Simulation summary

| Compound | Symmetry | System | Theory | Remark | Result |
|---|---|---|---|---|---|
| cubic Ir | Fm-3m, No. 225 | coherent (111) twin boundary, ε$_{zz}$ = −3% (z ∥ plane normal), enthalpy at the corresponding fixed σ$_{zz}$ | LDA on r2SCAN geometries | not checked against measurements | fault energy per unit area 186 mJ/m² |
| cubic Cu$_3$Au | Pm-3m, No. 221 | (111) superlattice intrinsic stacking fault, translation vector 1/3[-1-12], at a constant stress giving 3% contraction along the plane normal, with the work against it counted | PBEsol on r2SCAN geometries | the same calculation in r2SCAN missed its lab check | fault energy per unit area 86.1 mJ/m² |
| hexagonal AlN | P6$_3$mc, No. 186 | IDB*-type inversion domain boundary on the (10-10) plane, normal strain of +3% across the plane (positive = tensile), σ$_⊥$ held at the resulting value and its work included | HSE06 on r2SCAN geometries | not checked against measurements | fault energy per unit area 203 mJ/m² |
| cubic AlAs | F-43m, No. 216 | APB on (110), laterally shifted from the ideal geometry, under 2% biaxial tension in the fault plane | r2SCAN meta-GGA | not checked against measurements | fault energy per unit area 912 mJ/m² |
| cubic BN | F-43m, No. 216 | coherent (111) twin boundary, ortho-twin, ε$_∥$ = −2% (biaxial) | LDA on r2SCAN geometries | not checked against measurements | fault energy per unit area 53.1 mJ/m² |
| InAs | P63mc | inversion domain boundary of the type IDB* on (11-20) | LDA on r2SCAN geometries | not checked against measurements | fault energy per unit area 187 mJ/m² |
| InN | P63mc | I2 stacking fault on (0001), with 10×10²⁰ free holes per cm³ | HSE06 on r2SCAN geometries | not checked against measurements; the cell has little or no gap | fault energy per unit area 97.8 mJ/m² |
| hexagonal Ru | P6$_3$/mmc, No. 194 | growth-type intrinsic stacking fault (I1) on (0001), ε$_∥$ = +2% (biaxial, in-plane, tension positive) | PBEsol on r2SCAN geometries | not checked against measurements | fault energy per unit area 378 mJ/m² |
| I2 stacking fault on (0001) in a random wurtzite Ga0.917B0.083N alloy | - | unsegregated | r2SCAN meta-GGA | this method missed its lab check; one plane may not have kept its fault | fault energy 33.9 mJ/m² |
| hexagonal CdS | P6$_3$mc, No. 186 | extrinsic stacking fault (ESF) on (0001) | r2SCAN meta-GGA | not checked against measurements | fault energy per unit area 18.4 mJ/m²; unrelaxed fault energy 18.5 mJ/m² |
| cubic IrAl | Pm-3m, No. 221 | APB on (110), nominal translation 1/2[1-11], laterally offset from the ideal structure, under 3% out-of-plane compression, accounting for work against that fixed stress | PBEsol on r2SCAN geometries | the same calculation in r2SCAN missed its lab check | fault energy per unit area 783 mJ/m² |
| I2 stacking fault on (0001) in a random wurtzite Ga0.917Sc0.083N alloy | - | unsegregated | PBEsol on r2SCAN geometries | the same calculation in r2SCAN missed its lab check | fault energy 80.1 mJ/m² |